First-principles data

At the r²SCAN level, monoclinic Al₅P₄As (010) (space group No. 8) (7.8 Å thick) shows a surface energy per unit area of 0.98 J m⁻².
At the PET-OMAD-S (machine-learned potential) level, hexagonal TiRhAs (101̄0) (space group No. 189) (22.3 Å thick) shows a surface energy per unit area of 1.96 J m⁻².
According to SevenNet-l3i5 (machine-learned potential), tetragonal Sc₃BC₃ (110) (space group No. 123) (11.7 Å thick) has a surface energy per unit area of 1.12 J m⁻².
At the GGA-PBEsol level, hexagonal YRhZn (101̄0) (space group No. 189) (6.1 Å thick) shows a surface energy per unit area of 1.56 J m⁻².
At the HSE12s level, orthorhombic Fe₅As (010) (space group No. 65) (17.8 Å thick) (remark: doubtful: it includes the strain energy of another functional's geometry) shows a surface energy per unit area of 2.21 J m⁻².
At the HSE level, monoclinic CoCu₃Sn₆ (001) (space group No. 14) (18.2 Å thick) (remark: doubtful: it includes the strain energy of another functional's geometry) shows a surface energy per unit area of 0.76 J m⁻².
At the HSE level, tetragonal AgCd₂GaS₄ (100) (space group No. 121) (5.7 Å thick) shows a surface energy per unit area of 0.62 J m⁻².
At the HSE level, orthorhombic Fe₃Ir (100) (space group No. 59) (6.0 Å thick) (remark: doubtful: it includes the strain energy of another functional's geometry) shows a surface energy per unit area of 1.04 J m⁻².
At the SOGGA level, the (110) surface of TiCoAgAl (space group P4mm) (8.0 Å film) (remark: doubtful: it includes the strain energy of another functional's geometry) shows a surface energy per unit area of 1.77 J m⁻².
According to PET-OMat-S (machine-learned potential), trigonal HfCo₂P₂ (112̄0) (space group No. 164) (12.7 Å thick) has a surface energy per unit area of 1.81 J m⁻².
According to GGA-PBEsol, tetragonal Pb₄SnSSe₄ (100) (space group No. 87) (4.8 Å thick) has a surface energy per unit area of 0.44 J m⁻².
At the r²SCAN level, monoclinic Ti₂NbPd₈ (001) (space group No. 12) (6.0 Å thick) shows a surface energy per unit area of 1.89 J m⁻².
At the GGA-PBEsol level, rhombohedral CsLaTe₂ (112̄0) (space group No. 160) (11.7 Å thick) shows a surface energy per unit area of 0.44 J m⁻².
According to HSE, trigonal TiMo₂RuN₄ (112̄0) (space group No. 164) (5.7 Å thick) (remark: doubtful: it includes the strain energy of another functional's geometry) has a surface energy per unit area of 2.26 J m⁻².
At the r2SCAN+rVV10 level, tetragonal Sc₄Ge₂O (100) (space group No. 139) (10.3 Å thick) shows a surface energy per unit area of 1.45 J m⁻².
At the PET-OMAD-S (machine-learned potential) level, the (110) surface of VMo4Ir5 (space group P4/mmm) (5.8 Å film) shows a surface energy per unit area of 3.36 J m⁻².